Compound; Space group; System; lab value; Method; Result
Cs2O8IBr; I-4m2, #119; -; -; HSE06+BSE; "Eb (lowest direct exciton) 2.808 eV; energy of the first bright exciton 3.205 eV"
beta-BaZrF6; -; +3% (001) biaxial strain, out-of-plane dimension fixed; -; G0W0+BSE; "Eb (lowest direct exciton) 2.495 eV; energy of the first bright exciton 8.582 eV; BSE refractive index at 589 nm 1.532"
Y2CN2O2; P63/mmc, #194; -; -; HSE06+BSE; "Eb (lowest direct exciton) 0.850 eV; BSE refractive index at 589 nm 1.986"
Cs2AlGaF8; I4/mmm; -; -; HSE06+BSE; "Eb (lowest direct exciton) 1.782 eV; energy of the first bright exciton 7.179 eV; BSE refractive index at 589 nm 1.543"
CaBi2HfO6; R3, #146; -; -; G0W0+BSE; "Eb (lowest direct exciton) 0.408 eV; energy of the first bright exciton 4.232 eV; BSE refractive index at 589 nm 2.401"
PbCd3SeS3; Cm; -; -; HSE06+BSE; "Eb (lowest direct exciton) 0.333 eV; energy of the first bright exciton 2.503 eV"
BeO; P42/mnm; -; "BeO (hexagonal, P63mc): refractive index = 1.72 (at 589 nm); BeO (wurtzite, P63mc): exciton binding energy = 175 meV"; HSE06+BSE; "Eb (lowest direct exciton) 0.725 eV; energy of the first bright exciton 8.560 eV; BSE refractive index at 589 nm 1.741"
ScAlN2; P-4m2, #115; (110)-plane biaxial strain: +2%; -; HSE06+BSE; "Eb (lowest direct exciton) 0.485 eV; BSE refractive index at 589 nm 2.446"